the reaction Ru(CO)5* → Ru(CO)4* + CO* on Ru(0001)
functional: harmonic transition-state theory on r2SCAN+rVV10//rev-vdW-DF2
remark: the same calculation in rev-vdW-DF2 missed its lab check on barriers; it probably has a faster way to split; a reactant or product has no intact minimum
log10 of the backward rate constant in s⁻¹ (300 °C, per site at unit coverages): 10.1

Langmuir–Hinshelwood reaction AlI2* + Ti(N(CH3)2)2Cl2* → AlClI2* + Ti(N(CH3)2)2Cl* on the Al-terminated (110) facet of γ-phase TiAl
functional: harmonic transition-state theory on RPBE//rev-vdW-DF2
log10 of the backward rate constant in s⁻¹ (300 °C, per site at unit coverages): 7.2

NH(ads) + O(ads) → OH(ads) + N(ads) on Si-terminated NiSi2(111)
functional: harmonic transition-state theory on rev-vdW-DF2
remark: this method missed its lab check on barriers; a lower minimum than the products' lies just after the saddle
log10 of the backward rate constant in s⁻¹ (300 °C, per site at unit coverages): 12.0

elementary step SiCl3N(C(CH3)(NCH3))(CH3)* → SiCl2N(C(CH3)(NCH3))(CH3)* + Cl* on CoSi(100) with mixed Co/Si termination
functional: harmonic transition-state theory on r2SCAN+rVV10//rev-vdW-DF2
remark: the same calculation in rev-vdW-DF2 missed its lab check on barriers; DFT didn't follow the whole path; the slab's lower magnetic state isn't used
log10 of the backward rate constant in s⁻¹ (300 °C, per site at unit coverages): -5.1
log10 of the reaction probability per collision from the gas (300 °C): 0.0

RuH(PF3)4* dissociation to RuH(PF3)3* + PF3* on RuAl(100)-Al
functional: harmonic transition-state theory on optB88-vdW//rev-vdW-DF2
remark: the same calculation in rev-vdW-DF2 missed its lab check on barriers; an adsorbate has partly split
log10 of the backward rate constant in s⁻¹ (300 °C, per site at unit coverages): -14.7

reaction AlH2(Cp)* → AlH(Cp)* + H* on Al/Ir-terminated IrAl(110)
functional: harmonic transition-state theory on RPBE//rev-vdW-DF2
remark: the saddle has no imaginary mode on a rigid slab
log10 of the backward rate constant in s⁻¹ (300 °C, per site at unit coverages): 10.7
log10 of the reaction probability per collision from the gas (300 °C): 0.0

reaction Ir(cod)(Cp)* → Ir(cyclo[CCHCHCHCH])(cod)* + H* on Ir(111), cod: 1,5-cyclooctadiene
functional: harmonic transition-state theory on RPBE//rev-vdW-DF2
remark: the barrier may be too low, as DFT didn't follow the whole path
log10 of the backward rate constant in s⁻¹ (300 °C, per site at unit coverages): -3.2
log10 of the reaction probability per collision from the gas (300 °C): -9.8

conversion of the adsorbates Al(CH3CH(CH2)CH3)3Cl and Ta(CH3)3Cl into the adsorbates Al(CH3CH(CH2)CH3)2Cl and Ta(CH3CH(CH2)CH3)(CH3)3Cl on Al3Ta(110) terminated by aluminum
functional: harmonic transition-state theory on rev-vdW-DF2
remark: this method missed its lab check on barriers; a pose with a barely broken bond is lower
log10 of the backward rate constant in s⁻¹ (300 °C, per site at unit coverages): -3.2

elementary step SiClI2* → SiClI* + I* over the silicon-terminated (021) facet of C49-phase TiSi2 (axis convention a < c < b)
functional: harmonic transition-state theory on optB88-vdW//rev-vdW-DF2
remark: the same calculation in rev-vdW-DF2 missed its lab check on barriers; the barrier may be far too high, as the path may not begin at the reactant's lowest pose
log10 of the backward rate constant in s⁻¹ (300 °C, per site at unit coverages): 3.9

surface step BH2OC(CH3)(CHC(CH3)(O))* → BHOC(CH3)(CHC(CH3)(O))* + H* on the Co(0001) surface
functional: harmonic transition-state theory on RPBE//rev-vdW-DF2
log10 of the backward rate constant in s⁻¹ (300 °C, per site at unit coverages): 9.1
log10 of the reaction probability per collision from the gas (300 °C): -11.9

reaction Co(tmeda)Cl* → CoCl* + tmeda* on Al/Co-terminated CoAl(110), tmeda: tetramethylethylenediamine
functional: harmonic transition-state theory on optB88-vdW//rev-vdW-DF2
remark: the same calculation in rev-vdW-DF2 missed its lab check on barriers; the program warned about an electronic state; only an estimate, as no saddle converged
log10 of the backward rate constant in s⁻¹ (300 °C, per site at unit coverages): 8.4

the reaction Cu(hfac)2* → Cu(hfac)* + hfac* on Al-terminated θ-CuAl2(001), hfac: hexafluoroacetylacetonate
functional: harmonic transition-state theory on optB88-vdW//rev-vdW-DF2
remark: the same calculation in rev-vdW-DF2 missed its lab check on barriers; the surface itself rearranges; it probably has a faster way to split
log10 of the backward rate constant in s⁻¹ (300 °C, per site at unit coverages): -0.9

surface reaction SiH4_ads → SiH3_ads + H_ads on Mo(110) with 10.7 × 10¹⁴ cm⁻² of preadsorbed O, lateral cell area: 1.12 nm²
functional: harmonic transition-state theory on RPBE//rev-vdW-DF2
remark: the layer rearranges into a lower form than its reference; the layer rearranges into a higher form than its reference, and a lower one may exist; an adsorbed state may be short-lived; the layer has a lower arrangement that the search missed
log10 of the backward rate constant in s⁻¹ (300 °C, per site at unit coverages): -0.1

Hf(NH2)I2(ads) → Hf(NH2)I(ads) + I(ads) on HfN(100) with mixed Hf/N termination
functional: harmonic transition-state theory on optB88-vdW//rev-vdW-DF2
remark: the same calculation in rev-vdW-DF2 missed its lab check on barriers; the program warned about an electronic state
log10 of the backward rate constant in s⁻¹ (300 °C, per site at unit coverages): 10.8

the reaction Si2H6* + Br* → SiH3SiH2* + HBr* on Si-terminated ZrSi2(021) (axes c < a < b)
functional: harmonic transition-state theory on RPBE//rev-vdW-DF2
remark: probably too high; only an estimate, as no saddle converged
log10 of the backward rate constant in s⁻¹ (300 °C, per site at unit coverages): 12.5

dissociation of adsorbed N2H4 into 2 adsorbed NH2 on Rh(111) with 7.9 preadsorbed NH per nm², lateral cell area: 1.01 nm²
functional: harmonic transition-state theory on RPBE//rev-vdW-DF2
remark: the layer rearranges into a higher form than its reference, and a lower one may exist; the barrier may be too high, as the path starts above the reactants' lowest state
log10 of the backward rate constant in s⁻¹ (300 °C, per site at unit coverages): 4.8

the reaction SiCl2F2* → SiClF2* + Cl* on Ru/Si-terminated CsCl-type RuSi(110)
functional: harmonic transition-state theory on RPBE//rev-vdW-DF2
log10 of the backward rate constant in s⁻¹ (300 °C, per site at unit coverages): -2.2
log10 of the reaction probability per collision from the gas (300 °C): -16.9

reaction Ti(CH3CH(CH3)OH)(CH3CH(CH3)O)N* → Ti(CH3CH(CH3)O)N* + CH3CH(CH3)OH* on N/Ti-terminated TiN(100)
functional: harmonic transition-state theory on optB88-vdW//rev-vdW-DF2
remark: the same calculation in rev-vdW-DF2 missed its lab check on barriers; a lower minimum than the products' lies just after the saddle
log10 of the backward rate constant in s⁻¹ (300 °C, per site at unit coverages): 13.1

the reaction SiHCH3* → SiCH3* + H* on Si-terminated tetragonal MoSi2(112)
functional: harmonic transition-state theory on optB88-vdW//rev-vdW-DF2
remark: the same calculation in rev-vdW-DF2 missed its lab check on barriers; the surface itself rearranges
log10 of the backward rate constant in s⁻¹ (300 °C, per site at unit coverages): 5.9

the reaction SiH2Br* → SiHBr* + H* on W(110)
functional: harmonic transition-state theory on optB88-vdW//rev-vdW-DF2
remark: the same calculation in rev-vdW-DF2 missed its lab check on barriers
log10 of the backward rate constant in s⁻¹ (300 °C, per site at unit coverages): 9.1

reaction Mo((CH3)3CN)(NH2)* → Mo((CH3)3CNH)(NH)* on Mo/N-terminated β-Mo2N(001)
functional: harmonic transition-state theory on r2SCAN+rVV10//rev-vdW-DF2
remark: the same calculation in rev-vdW-DF2 missed its lab check on barriers; a much lower path may exist
log10 of the backward rate constant in s⁻¹ (300 °C): -5.8

elementary step SiI(CH3)3* + * → Si(CH3)3* + I* on Cu(111)
functional: harmonic transition-state theory on RPBE//rev-vdW-DF2
log10 of the backward rate constant in s⁻¹ (300 °C, per site at unit coverages): 1.6
log10 of the reaction probability per collision from the gas (300 °C): -15.1

SiH3SiHSiH3(ads) → SiH3SiH(ads) + SiH3(ads) on δ-Ni2Si(100) with Ni termination, axes b < a < c
functional: harmonic transition-state theory on r2SCAN+rVV10//rev-vdW-DF2
remark: the same calculation in rev-vdW-DF2 missed its lab check on barriers; the barrier may be too low, as DFT didn't follow the whole path; only an estimate, as no saddle converged
log10 of the backward rate constant in s⁻¹ (300 °C, per site at unit coverages): 4.6

reaction Ir(CH3C(O)CHC(CH2)O)(CO)2* → Ir(CO)2* + CH3C(O)CHC(CH2)O* on Si-terminated IrSi(011) (axes b < a < c)
functional: harmonic transition-state theory on optB88-vdW//rev-vdW-DF2
remark: the same calculation in rev-vdW-DF2 missed its lab check on barriers
log10 of the backward rate constant in s⁻¹ (300 °C, per site at unit coverages): 0.2

elementary step *SiH3OC(CH3)(CHC(CH3)(O)) → *SiH2OC(CH3)(CHC(CH3)(O)) + *H on the Si termination of PtSi(011) (cell axes b < a < c)
functional: harmonic transition-state theory on optB88-vdW//rev-vdW-DF2
remark: the same calculation in rev-vdW-DF2 missed its lab check on barriers
log10 of the backward rate constant in s⁻¹ (300 °C, per site at unit coverages): 1.6
log10 of the reaction probability per collision from the gas (300 °C): 0.0

reaction N2* → 2 N* on Si-terminated CoSi2(111) precovered with 16.1 Si per nm², lateral cell area: 1.12 nm²
functional: harmonic transition-state theory on r2SCAN+rVV10//rev-vdW-DF2
remark: the same calculation in rev-vdW-DF2 missed its lab check on clean surfaces' barriers; the surface itself rearranges; the products may have a lower form, or attract
log10 of the backward rate constant in s⁻¹ (300 °C, per site at unit coverages): 2.2

dissociation of adsorbed O2 into 2 O adatoms on the Si-terminated NbSi2(10-12) surface
functional: harmonic transition-state theory on RPBE//rev-vdW-DF2
remark: the surface itself rearranges; it probably has a faster way to split; no saddle, as the path falls straight to the products
log10 of the backward rate constant in s⁻¹ (300 °C, per site at unit coverages): -28.4

reaction Al(CH3)2* + RhCl3* → Al(CH3)2Cl* + RhCl2* on the Al/Rh-terminated RhAl(110) surface
functional: harmonic transition-state theory on RPBE//rev-vdW-DF2
remark: close to its periodic image, so may depend on the cell's size; no saddle, as the path falls straight to the products
log10 of the backward rate constant in s⁻¹ (300 °C, per site at unit coverages): 4.5

SiI2N(C(CH3)(NCH(CH3)2))(CH(CH3)2)* → iPr-amd* + SiI2* on the Ni/Si-terminated NiSi(111) surface, iPr-amd: N,N'-diisopropylacetamidinate
functional: harmonic transition-state theory on r2SCAN+rVV10//rev-vdW-DF2
remark: the same calculation in rev-vdW-DF2 missed its lab check on barriers; the surface itself rearranges; a bond is so stretched that an adsorbate may be little more than its pieces; close to its periodic image, so may depend on the cell's size; further bonds break past the saddle
log10 of the backward rate constant in s⁻¹ (300 °C, per site at unit coverages): -4.7

the reaction ScBr* → Sc* + Br* on Al/Sc-terminated Al3Sc(111) precovered with 12.1 N per nm², 1.16 nm² cell
functional: harmonic transition-state theory on optB88-vdW//rev-vdW-DF2
remark: the same calculation in rev-vdW-DF2 missed its lab check on clean surfaces' barriers; the surface itself rearranges; the layer rearranges into a higher form than its reference, and a lower one may exist; the layer rearranges into a lower form than its reference; an adsorbed state may be short-lived; the layer has a lower arrangement that the search missed; the barrier may be too high, as the path starts above the reactants' lowest state; the saddle has no imaginary mode on a rigid slab; may include a further rebuilding of the surface
log10 of the backward rate constant in s⁻¹ (300 °C, per site at unit coverages): 6.2

reaction Al(CH3CH(CH2)CH3)(N(CH3)2)* → Al(N(CH3)2)* + CH3CH(CH2)CH3* on Al-terminated Al3Ti(110)
functional: harmonic transition-state theory on rev-vdW-DF2
remark: this method missed its lab check on barriers; a lower minimum than the products' lies just after the saddle
log10 of the backward rate constant in s⁻¹ (300 °C, per site at unit coverages): 12.7